a-SiO$_{2}$ with a surface OH coverage of 4.1 per nm², reaction O-H* + MoCl5 → O-MoCl4* + HCl at a full inhibitor layer of butanoic acid (bound by nPrCOOH + OH* → C4H7O2* + H2O; 3.4 per nm²), lateral cell area: 1.45 nm² by r2SCAN+rVV10 (remark: not checked against measurements; one patch of a glass that a learned potential made; the separated products may be too high; the slab has a lower form) → E(separated products) − E(separated reactants) 1.36 eV
the reaction Al(hfac)(CH3)2* → Al(hfac)(CH3)* + CH3* on Ru(0001), hfac: hexafluoroacetylacetonate by optB88-vdW//rev-vdW-DF2 (remark: this method puts whole depositions too far uphill) → reaction energy E$_{rxn}$, non-interacting separate adsorbates -0.72 eV
4H-SiC(000$\bar{1}$) with bilayer-height steps and H termination away from the reaction site, reaction C2H4(g) → C2H4* (addition to dangling bonds; one C atom bonds to each site) at two neighbouring atoms of a step's edge (bare Si and bare Si), 2.62 nm² slab cell by HSE06-D3(BJ)//r2SCAN+rVV10 (remark: not checked against measurements; a structure isn't fully relaxed; its electronic state is in doubt) → reaction energy relative to the separated reactants -3.77 eV
a-HfO$_{2}$ with a surface OH coverage of 6.7 per nm², reaction O-H* + GaMe3 → O-GaMe2* + CH4 (GaMe3 = trimethylgallium), lateral cell area: 1.19 nm² by HSE06-D3(BJ)//r2SCAN+rVV10 (remark: not checked against measurements; one patch of a glass that a learned potential made) → energy of the adsorbed products relative to the separated reactants -2.46 eV, E(separated products) − E(separated reactants) -2.19 eV, by-product desorption energy 0.27 eV
splitting of an adsorbed C$_{2}$H$_{6}$ molecule into 2 CH$_{3}$ adspecies on Mo(111) by r2SCAN+rVV10//rev-vdW-DF2 (remark: not checked against measurements) → reaction energy E$_{rxn}$, non-interacting separate adsorbates -0.56 eV
the reaction W((CH3)3CN)* → W(CH3C(CH2)(CH3)N)* + H* on Si-terminated tetragonal WSi2(112) by rev-vdW-DF2 (remark: this method puts whole depositions too far uphill) → reaction energy E$_{rxn}$, non-interacting separate adsorbates -0.15 eV
elementary step CH$_{2}$C(O)CHNCH$_{2}$O* + O* → CH$_{2}$C(O)CHNCHO* + OH* on Cu(111) by r2SCAN+rVV10//rev-vdW-DF2 (remark: not checked against measurements) → reaction energy E$_{rxn}$, non-interacting separate adsorbates -0.68 eV
clean (100) surface of TiN, reaction CF3C2H4SH → C3H4F3S* + H* (by C-H scission, with the H going to the surface's N), lateral cell area: 1.16 nm² by RPBE//r2SCAN+rVV10 (remark: not checked against measurements) → ΔE$_{rxn}$ (separated reactants → adsorbed products, surface annealed) 1.26 eV
Si(100)-(2×1), with one H on each dimer atom, etch step (*Si)2(*SiH)SiH + HCl(g) → (*Si)2SiHCl + *SiH2 (HCl breaking the Si-Si dimer bond; doped with P; P in place of a subsurface Si, two bonds from the site), 1.18 nm² cell by HSE06-D3(BJ)//r2SCAN+rVV10 (remark: not checked against measurements; a state is metallic, and so sensitive to the k-mesh; for very heavy doping, and the dopant's effect is uncertain by about 0.1 eV; its electronic state is in doubt) → reaction energy from separated reactants to product -0.75 eV
the reaction SiH3F* → SiH3* + F* on Ni/Si-terminated NiSi(111) by rev-vdW-DF2 (remark: not checked against measurements) → reaction energy E$_{rxn}$, non-interacting separate adsorbates -1.22 eV
H-terminated Si$_{0.5}$Ge$_{0.5}$(100)-(2×1) with one H per dimer atom, etch step (*Si)SiF3 + HF(g) + H2O(g) → *SiH + H2O(g) + SiF4(g) (HF breaking the last Si-Si back bond, with H2O as the proton's relay; once the site has reacted with 2 HF), initial-state bond distances at the Si site: 1.58, 1.59 and 1.59 Å to F, 2.33 Å to another Si, with the 2.33 Å bond breaking, surface cell of 1.22 nm² by r2SCAN+rVV10 (remark: not checked against measurements; may include the relief of strain in an etched pit; one random arrangement of the alloy) → net energy change from isolated reactants to isolated products -1.43 eV, reaction energy from separated reactants to adsorbed products -2.08 eV, ΔE for desorbing both volatile reaction products 0.66 eV
SiBr$_{2}$Cl(a) → SiBrCl(a) + Br(a) step on the C49-TiSi$_{2}$(021) slab terminated by Si (bulk cell with a < c < b) by optB88-vdW//rev-vdW-DF2 (remark: not checked against measurements) → reaction energy E$_{rxn}$, non-interacting separate adsorbates -0.63 eV
amorphous Ta2O5 with 4.7 OH per nm², reaction [C6H6N]* + Ru(tmm)(CO)3 → [C6H6N]Ru(tmm)(CO)2* + CO (Ru(tmm)(CO)3 = tricarbonyl(trimethylenemethane)ruthenium) at a full inhibitor layer of aniline (bound by aniline + OH* → C6H6N* + H2O; 3.9 per nm²), less one molecule per cell,, 1.27 nm² cell by rev-vdW-DF2//r2SCAN+rVV10 (remark: not checked against measurements; one patch of a glass that a learned potential made; the slab has a lower form) → energy of the adsorbed products relative to the separated reactants 1.61 eV, E(separated products) − E(separated reactants) 1.72 eV
the reaction Al(N(CH3)2)I* → AlI* + N(CH3)2* on Al-terminated Al3Ti(110) by optB88-vdW//rev-vdW-DF2 (remark: this method puts whole depositions too far uphill) → reaction energy E$_{rxn}$, non-interacting separate adsorbates 0.47 eV
C$_{2}$H$_{5}$(ads) → C$_{2}$H$_{4}$(ads) + H(ads) on Si-terminated TaSi$_{2}$(10$\bar{1}$2) by rev-vdW-DF2 (remark: not checked against measurements) → reaction energy E$_{rxn}$, non-interacting separate adsorbates 0.32 eV
native cobalt oxide, modelled as wurtzite CoO(0001) with 5.7 bridging OH/nm², reaction [C5H7O2]* + MoCl5 → Cl* + [C5H7O2]MoCl4* at a full inhibitor layer of acetylacetone (enol) (bound by Hacac + OH* → C5H7O2* + H2O; 2.8 per nm²), lateral cell area: 1.40 nm² by HSE06-D3(BJ)//r2SCAN+rVV10 (remark: not checked against measurements) → energy of the adsorbed products relative to the separated reactants -1.55 eV
carbon-doped oxide (SiCOH) with one CH3 for every three Si (amorphous Si$_{30}$C$_{10}$O$_{55}$H$_{30}$ model), reaction Si-CH3 + HF → Si-F + CH4 of one molecule with one Si-CH3 bond, for one 1.84 Å Si–C bond selected for low transition-state energy, attacked Si coordinated by 3 O and 1 C, leaving C by 3 H and 1 Si, at 110°, 111° and 112° to the breaking bond by r2SCAN+rVV10 (remark: this method missed its lab check on reaction energies; the glass is a bond-switching model) → ΔE$_{r}$ (free gas + empty glass → reacted glass + free gaseous byproduct, < 0 if favorable) -1.66 eV
reaction Ru(Me-amd)2* → Ru(Me-amd)* + Me-amd* on Al-terminated RuAl(100), Me-amd: N,N'-dimethylacetamidinate by r2SCAN+rVV10//rev-vdW-DF2 (remark: this method puts whole depositions too far uphill) → reaction energy E$_{rxn}$, non-interacting separate adsorbates 0.10 eV
adsorbate-free α-Al$_{2}$O$_{3}$(0001), etch step *OH + *OH → *O + H2O(g) (H2O forming from OH and a neighbouring OH; once the site has reacted with 2 HF), lateral cell area of 1.37 nm² by RPBE//r2SCAN+rVV10 (remark: not checked against measurements; other bonds change too; the initial surface may have a lower form) → reaction energy to the separated products, at the best site found 1.66 eV
reaction SiH$_{2}$OH* → SiHOH* + H* on Ru/Si-terminated CsCl-type RuSi(110) by r2SCAN+rVV10//rev-vdW-DF2 (remark: not checked against measurements) → reaction energy E$_{rxn}$, non-interacting separate adsorbates 0.17 eV
elementary step WCl$_{5}$* + H* → WCl$_{4}$* + HCl* on W(110) by RPBE//rev-vdW-DF2 (remark: this method puts whole depositions too far uphill) → reaction energy E$_{rxn}$, non-interacting separate adsorbates 1.44 eV
reaction of adsorbed PtF$_{6}$ with adsorbed H to give adsorbed PtF$_{5}$ and HF on silicon-terminated PtSi(011) (lattice constants b < a < c) by r2SCAN+rVV10//rev-vdW-DF2 (remark: this method puts whole depositions too far uphill) → reaction energy E$_{rxn}$, non-interacting separate adsorbates -0.04 eV
reaction Rh(acac)* + O* → Rh(CH3C(O)CHC(CH2)O)* + OH* on Rh(211), acac: acetylacetonate by optB88-vdW//rev-vdW-DF2 (remark: this method puts whole depositions too far uphill) → reaction energy E$_{rxn}$, non-interacting separate adsorbates -0.64 eV
bare WC(0001), ending in W, etch step HBr(g) → Br (on 3 W) + H (on 3 W) (HBr breaking its H-Br bond), 0.88 nm² cell by RPBE//r2SCAN+rVV10 (remark: not checked against measurements) → reaction energy from the separated reactants to the product -2.59 eV